According to rev-vdW-DF2, t-Se (at 2 GPa) has a lowest optical-branch frequency at the BZ center (negative for an imaginary mode) of 134.5 cm^-1, an average lattice thermal conductivity at 300 K of 4.167 W/(m·K), a phonon thermal conductivity κph in the plane normal to c at 300 K of 3.033 W/(m·K), a phonon thermal conductivity along the c-axis at 300 K of 6.436 W/(m·K) and an isotropic average of the lattice thermal conductivity tensor at 300 K in the absence of isotopic disorder of 4.288 W/(m·K). As measured, Se (gray (trigonal), P3121) at ambient pressure has a thermal conductivity of 4.52 W/(m K) (along c, 298 K). As measured, Se (gray, P3121) at ambient pressure has a thermal conductivity of 1.31 W/(m K) (in the basal plane, 300 K). As measured, Se (hexagonal, P3121) at ambient pressure has a thermal conductivity of 2.04 W/(m K) (298 K).

At the DFT (r2SCAN) level, Sc₂S₃ (No. 71) shows a Debye temperature from elastic wave velocities of 449.2 K.

According to OFR2, orthorhombic NiGe has a density of states within about 0.4 eV of the Fermi energy of 0.320 states/eV per atom.

According to PET-OMAD-S (machine-learned potential), LiCuGa2Se4 (I-42m) (-0.5% uniaxial strain along [100]) (remark: without LO-TO splitting) has a highest Γ-point phonon frequency of 386 cm^-1.

At the SevenNet-0 (machine-learned potential) level, Mn₃PtC (No. 115) (remark: doubtful) shows a shear modulus (VRH average) of 51.92 GPa, a Hill-averaged Young's modulus of 127.9 GPa, a maximum zone-centre phonon frequency ω_max of the modelled cell of 550.2 cm^-1, a Poisson's ratio νH in the Hill approximation of 0.231, a longitudinal wave velocity of the polycrystalline aggregate of 3.846 km s⁻¹ and a transverse elastic wave velocity in the polycrystal of 2.274 km s⁻¹.

At the optB88-vdW level, CsKAuAs (No. 40) shows a formation energy of -0.6 eV per atom.

According to hybrid DFT (HSE06), BaCu₃O₄ (No. 65) (+2% equibiaxial strain in (010)) (remark: doubtful) has a calculated bandgap energy of 2.6 eV.

According to DFT (r2SCAN), CaMg₂Bi₂ (No. 164) (at 1 GPa) has a lattice constant a of 4.712 Å, a cell length c of 7.632 Å, a density of 5.734 g/cm3, an average nearest-neighbour interatomic distance of 2.974 Å, a smallest first-neighbour distance of calcium of 3.286 Å and a longest Ca–neighbour distance in the first coordination sphere of 3.286 Å. When CaMg2Bi2 (Al2CaSi2 type, P-3m1) at ambient pressure is measured, a = 4.73, c = 7.68 Å (X-ray diffraction) and the density is 5.8 g/cm³ (direct density measurement).